Calculated properties

An inhibitor layer of pivalic acid (bound by tBuCOOH + OH* → C5H9O2* + H2O) on amorphous HfO2 with 6.7 OH/nm² (inhibitor coverage 0.8 nm⁻² (molecules), 1.19 nm² cell) was studied in r2SCAN+rVV10 (remark: one patch of a glass that a learned potential made), where its average length of the C–Hf bonds anchoring the molecules to the surface equals 2.63 Å, its average length of the O–Hf bonds anchoring the molecules to the surface equals 2.26 Å, its mean charge of a molecule's largest adsorbed fragment from Bader analysis equals -0.74 e and its μ_cell(inhibited) − μ_cell(uninhibited), positive for the positive end outward equals 0.32 e Å.